Calculated properties

Calculations on Hf2TaSe3Te3 in P3m1 (-4.5% biaxial strain in the (0001) plane, other dimensions held) with optB88-vdW yield an energy relative to the unstrained cell of 47.49 meV/atom and a mean in-plane stress, positive in tension of -6.678 GPa.
With MS0, we obtain for Fe7CoN2 in No. 139 a net magnetic moment of 2.0 μB/atom.
Calculations on EuLa2O4I in No. 123 with DFT-r2SCAN yield an elastic constant C44 of 14.76 GPa, a largest spin moment on one atom of 6.105 μB, a Poisson's ratio (Hill average) of 0.278, a longitudinal speed of sound in a polycrystal of 3.958 km/s, a transverse speed of sound in a polycrystal of 2.196 km/s and an elastic Debye temperature of 267.0 K.
With PBE0, we obtain for InAl3P2Sb2 in No. 35 an elastic Debye temperature of 339.7 K.